## TaAs (tantalum monoarsenide) (space group I4_1md), (100) facet, 3.4 Å thin film
GGA-PBE results
remark: doubtful: it includes the strain energy of another functional's geometry
surface energy: 1.63 J/m2

## Bi3SbSe3Te3 (space group Cm), 2D sheet, 1 ML
DFT-LDA results
electron affinity: 4.71 eV

## W2CoTa (space group F-43m), V_W (q = 0) (next to 4 Co and 4 W), periodic cell with 32 atoms
r2SCAN meta-GGA results
remark: not the ground state
mean outward shift of the defect site's first shell of neighbours: 0.030 Å
largest shift of a host atom: 0.049 Å

## Pb4HgPt(100) surface (space group I422), 11.3 Å thin film
GGA-PBE results
mean distance to the nearest neighbour: 2.946 Å
distance between the film's outermost nuclei: 9.442 Å
shortest distance between two atoms: 2.846 Å

## NbTaN2 (space group Imm2)
r2SCAN meta-GGA results
remark: doubtful: it includes the strain energy of another functional's geometry
energy of formation: -1.32 eV/atom

## VNb3O8 (space group Immm)
DFT-LDA results
remark: doubtful
energy of formation: -2.97 eV/atom

## La2TeI2 (space group R-3m)
revPBE+D3(BJ) results
density of states within about 0.2 eV of the Fermi level: 0.476 states/eV per atom

## GaInAl2O6 (space group P-3m1), V_O (q = 0) (next to 1 Al and 3 Ga), 30-atom supercell, referenced to the pure elements
DFT-LDA results
remark: doubtful: it includes the strain energy of another functional's geometry
defect formation energy: 5.93 eV

## Al3ZnC3(11-20) surface (space group R3m), 6.8 Å thin film
DFT-LDA results
calculated band gap: 0.00 eV

## Ta3B2, (100)-cut slab, thickness ≈ 9 Å
GGA-PBE results
work function: 4.17 eV

## Bi2Se (space group P-3m1), P_Se (6-fold site), substitution level 1/12
GGA-PBEsol results
density of states within about 0.4 eV of the Fermi level: 0.565 states/eV per atom

## Nb3TaGe2Se2 (space group C2)
PET-MAD-S 1.6 (machine-learned potential) results
shear modulus (Hill average): 90.73 GPa
Young's modulus (Hill average): 228.5 GPa
highest zone-centre vibration of the computed cell: 301.3 cm⁻¹
energy of mixing from Nb2GeSe and Ta2GeSe in the Imm2 structure: 3.110 meV/atom